{"compound": "Pt4CoV5(110) surface", "space_group": "P4/mmm, tetragonal", "system": "7.5 Å slab", "method": "DFT-PBEsol", "γ_surf [J/m^2]": 2.99}
{"compound": "GaInPt4Y2(10-10) surface", "space_group": "P-3m1, trigonal", "system": "7.7 Å slab", "method": "r2SCAN+D3(BJ)", "γ_surf [J/m^2]": 2.02}
{"compound": "InAg2Au(100) surface", "space_group": "I4/mmm, tetragonal", "system": "4.1 Å slab", "method": "DFT-HSE06", "remark": "doubtful: it includes the strain energy of another functional's geometry", "γ_surf [J/m^2]": 0.78}
{"compound": "GaAuSc(11-20) surface", "space_group": "P6_3/mmc, hexagonal", "system": "4.4 Å slab", "method": "DFT-PBEsol", "γ_surf [J/m^2]": 1.49}
{"compound": "LaBaTe2(11-20) surface", "space_group": "R-3m, rhombohedral", "system": "7.0 Å slab", "method": "DFT-HSE06", "remark": "doubtful: it includes the strain energy of another functional's geometry", "γ_surf [J/m^2]": 0.59}
{"compound": "GaNi8Pt2(110) surface", "space_group": "C2/m, monoclinic", "system": "6.9 Å slab", "method": "MACE-MPA-0 (machine-learned potential)", "γ_surf [J/m^2]": 2.32}
{"compound": "Pd3InSn", "space_group": "C2/m", "system": "(100) surface, 19.4 Å film", "method": "DFT-PBEsol", "γ_surf [J/m^2]": 1.05}
{"compound": "LaPdZnGe2", "space_group": "I-4m2", "system": "(100) surface, 6.3 Å film", "method": "r2SCAN+SOC", "remark": "doubtful: the cell's symmetry or starting geometry may have kept it from a lower structure", "γ_surf [J/m^2]": 1.31}
{"compound": "Sc2Mn2CSi2", "space_group": "I4/mmm", "system": "(100) surface, 7.5 Å film", "method": "DFT-HSE06", "remark": "doubtful: it includes the strain energy of another functional's geometry", "γ_surf [J/m^2]": 1.82}
{"compound": "La2Y3", "space_group": "R-3m", "system": "(0001) surface, 14.5 Å film", "method": "DFT-r2SCAN", "γ_surf [J/m^2]": 1.06}
{"compound": "In4Pd5Hf(110) surface", "space_group": "P4/mmm, tetragonal", "system": "7.0 Å slab", "method": "DFT-PBEsol", "γ_surf [J/m^2]": 1.06}
{"compound": "Au2U(10-10) surface", "space_group": "P6/mmm, hexagonal", "system": "8.3 Å slab", "method": "DFT-PBEsol", "remark": "not the ground state", "γ_surf [J/m^2]": 1.72}